Q: What does r2SCAN give for Y$_{3}$Se$_{2}$S [P-3m1, trigonal]?
A: The occupation n_4d per Y atom is 2.2, the occupation n_4p per Se atom is 4.6, the mean energy of the filled selenium 4p states measured from the Fermi level is -5.26 eV, the occupation n_3p per S atom is 4.6 and the mean energy of the filled sulfur 3p states measured from the Fermi level is -5.69 eV.